Computed values

[r²SCAN ΔSCF on r²SCAN+rVV10 geometries] hydroxylated hexagonal La2O3(0001) with a surface OH concentration of 10.0 × 10¹⁴ cm⁻², surface O atom (bonded to H and 2 La; 0.1 Å above the adsorbate-free surface's top heavy atom) beside reacted HCOOH (split into CHO2 (on La) and H (on O)), coverage 0.83 per nm² (remark: its lab check passed, but had no case like this; one of several forms of this termination; the surface is metastable, as it has a lower form; the substrate's O line converged slowly; other products may be lower): O 1s CLS in the initial-state approximation, relative to the substrate peak = 0.55 eV
[r²SCAN ΔSCF on r²SCAN+rVV10 geometries] hydroxylated m-ZrO2(-111) slab with 4.5 bridge-bonded OH per nm² of surface, O atom (in C9H17N2O3Zr; bonded to 2 O) of the adsorbed product of the step O-Zr(C5H5)(NMe2)2* + O3 → O-Zr(C5H5)(NMe2)(NMeCH2-OOOH)* (earlier: ZrCp(NMe2)3 binds at O-H and loses NMe2 as HNMe2), coverage 0.75 per nm² (remark: not checked against measurements; the product may have lower forms): initial-state part of the O 1s shift (relative to O bonded to 2 O in gaseous O3) = -4.76 eV
[r²SCAN ΔSCF on r²SCAN+rVV10 geometries] amorphous SiO2 bearing 4.1 OH groups per square nanometer, O atom (in a molecule with no bond to the surface; bonded to C; accepting 2 H bonds from O) of intact adsorbed HCHO, coverage 0.69 per nm² (remark: its lab check passed, but had no case like this; one small patch, and a learned potential made the glass; the surface is metastable, as it has a lower form; at best metastable, as a reacted form is lower): O 1s CLS in the initial-state approximation, relative to the substrate peak = 1.20 eV
[r²SCAN ΔSCF on r²SCAN+rVV10 geometries] β-Si3N4 (10-10) with surface densities of 4.5 nm⁻² for NH2 and 4.5 nm⁻² for NH, O atom (bonded to Si of the surface; accepting 2 H bonds from N) of reacted O2 (split into O (on Si) and H2NO (with NH2 from the slab, with no bond to the surface)), coverage 0.76 per nm² (remark: not checked against measurements; other products may be lower): initial-state O 1s chemical shift referenced to O bonded to 2 H atoms in the free H2O molecule = -1.63 eV